Computed values

clean GaAs(110) slab, surface Ga atom (bonded to 3 As, and to O of the adsorbate; 0.5 Å below the adsorbate-free surface's top heavy atom) beside intact adsorbed HCOOH, coverage = 0.74/nm2 by PBEsol ΔSCF on r2SCAN+rVV10 geometries (remark: its lab check passed, but had no case like this; its calibration, in a metal, may not carry over) => EB(Ga 2p3/2) (adsorbate-free surface E_vac = 0, calibrated to one experimental line) 1121.86 eV
OH-terminated amorphous InGaZnO4 (6.9 OH nm⁻²), surface Ga atom (bonded to 4 O, and to N of the adsorbate; 0.8 Å below the adsorbate-free surface's top heavy atom) beside intact adsorbed Hf(NEtMe)4, coverage = 0.43/nm2 by r2SCAN ΔSCF on r2SCAN+rVV10 geometries (remark: its lab check passed, but had no case like this; one small patch, and a learned potential made the glass; the surface is metastable, as it has a lower form; its calibration, in a metal, may not carry over; at best metastable, as a reacted form is lower) => EB(Ga 2p3/2) (adsorbate-free surface E_vac = 0, calibrated to one experimental line) 1121.77 eV
clean β-Ga2O3(010) surface, surface Ga atom (bonded to 3 O, and to Cl of the adsorbate; 0.1 Å below the adsorbate-free surface's top heavy atom; one of 2 alike) beside the adsorbed product of the step TiCl4 → TiCl3* + Cl*, coverage = 0.73/nm2 by r2SCAN ΔSCF on r2SCAN+rVV10 geometries (remark: its lab check passed, but had no case like this; the surface is metastable, as it has a lower form; its calibration, in a metal, may not carry over; the product may have lower forms) => EB(Ga 2p3/2) (adsorbate-free surface E_vac = 0, calibrated to one experimental line) 1123.74 eV
hydroxylated m-HfO2(-111) with terminal and bridging OH coverages of 2.3 and 2.3 nm⁻², Ga atom (in GaHO; bonded to O, and to 3 O of the surface) of the adsorbed product of the step O-H* + O-Ga(OH)2* → (O)2Ga(OH)* + H2O (earlier: GaMe3 binds at O-H and loses Me as CH4, then H2O replaces the grafted group's Me with OH, releasing CH4 (twice)), coverage = 0.76/nm2 by r2SCAN ΔSCF on r2SCAN+rVV10 geometries (remark: its lab check passed, but had no case like this; its calibration, in a metal, may not carry over; the product may have lower forms) => EB(Ga 2p3/2) (adsorbate-free surface E_vac = 0, calibrated to one experimental line) 1122.93 eV
clean GaN(10-10) slab, surface Ga atom (bonded to 3 N, and to I of the adsorbate; 0.1 Å below the adsorbate-free surface's top heavy atom) beside reacted SiH2I2 (split into H2ISi (on Ga and N) and I (on Ga)), coverage = 1.01/nm2 by r2SCAN ΔSCF on r2SCAN+rVV10 geometries (remark: its lab check passed, but had no case like this; its calibration, in a metal, may not carry over; other products may be lower) => EB(Ga 2p3/2) (adsorbate-free surface E_vac = 0, calibrated to one experimental line) 1121.84 eV